Calculated properties

r2SCAN meta-GGA run on Si at the Σ13 (431)[-111] symmetric tilt grain boundary in bcc Mo, substituting on the most compressed Mo site, one solute atom per 1.01 nm² (remark: this method missed its lab check) finished: impurity segregation energy with respect to the substitutional position in bulk Mo (negative = attractive) = -0.77 eV
r2SCAN meta-GGA run on Cu at the coincidence interface of Mo(110) with TiN(001), one solute atom per 0.84 nm², matched at 12:10 surface cells, rotated by 26.2°, TiN strained by -1.9% and -4.1% (remark: not checked against measurements; an idealized interface, with no sites tried inside the TiN) finished: segregation energy at the most stable site, relative to a substitutional site in bulk Mo (negative = favorable segregation) = -1.23 eV
RPBE run on S at the coincidence interface of Mo(110) with β-Si3N4(0001), one solute atom per 1.05 nm², matched at 15:2 surface cells, rotated by 19.5°, Si3N4 strained by 3.6% and 1.5% (remark: not checked against measurements; an idealized interface, with no sites tried inside the Si3N4) finished: segregation energy at the most stable site, relative to a substitutional site in bulk Mo (negative = favorable segregation) = -2.39 eV